Computed values

We ran r2SCAN meta-GGA on Zr2GaC [R3m] and found that its volume per atom is 17.0 Å³/atom.

When Ba2AgZn4Ga3 [P-4m2] is calculated with r2SCAN meta-GGA, the volume-normalised absorption cross-section of a small spherical particle in water over 400–700 nm is 18 μm²/μm³ and the volume-normalised absorption cross-section of a small spherical particle in water over 700–1350 nm is 5.6 μm²/μm³.

We ran r2SCAN+U on NiTe6O13 [R-3] and found that its magnetic moment per atom is 0.00 μB per atom.

We ran r2SCAN+rVV10 on TlScSnS3 [Cmcm] and found that its energy above the convex hull is 123 meV atom⁻¹, its cohesive energy of the solid is 4.33 eV atom⁻¹, its mass density is 4.82 g/cm^3 and its ΔH_f (incl. SOC) is -1.099 eV atom⁻¹.